DFT results

Calculations on Ru in an interstitial position (Ru_i) in monoclinic hafnium oxide [P21/c] (charge -1, spin 1/2, about C1 symmetry, nucleus: Ru with 4 O at 2.04 to 2.28 Å and 5 Hf at 2.59 to 2.76 Å, part of the defect and with the most spin) with r2SCAN on HSE06 geometries (remark: not checked against measurements; this charge is never the stable one) yield a quadrupole coupling eQVzz/h of ¹⁰¹Ru of 197 MHz.

Calculations on Ru on the Zn site (Ru_Zn) in B4 zinc oxide (charge +1, spin 5/2, about C3v symmetry, nucleus: Ru with 4 O at 2.04 to 2.05 Å, part of the defect and with the most spin) with DD-PBE0 on HSE06 geometries (remark: not checked against measurements) yield a quadrupole coupling eQVzz/h of ¹⁰¹Ru of 13.8 MHz.